Simulation summary

[DFT-PBE] In₂PSb (R3m, No. 160), -1.2% [11̄00] uniaxial strain: avg. transverse strain εT = 0.334 %
[DFT-PBEsol] Y₂Sc₂InN₅ (R3m, No. 160), -1.5% [0001] uniaxial strain: avg. transverse strain εT = 0.321 %
[DFT-PBEsol] klockmannite copper(II) selenide (P6₃/mmc, No. 194), -2% [0001] uniaxial strain: avg. transverse strain εT = 0.295 %
[DFT-PBE] SrHfZn₂ (P4/mmm, No. 123), +2% [001] uniaxial strain: avg. transverse strain εT = -0.722 %